DFT results

Crystal, System, Theory, Remark, "Defect formation energy at the lowest-energy site (q = -1, OH beside two trapped electrons) [eV]"
hydrogen interstitial (H_i) in amorphous In-Ga oxide with In:Ga = 1:2, "180-atom supercell, sample 5, EF at the CBM, referenced to ½H₂", HSE06 (relaxed in HSE06), a learned potential made the glass; not checked against measurements; includes a lasting rearrangement of the glass, 0.08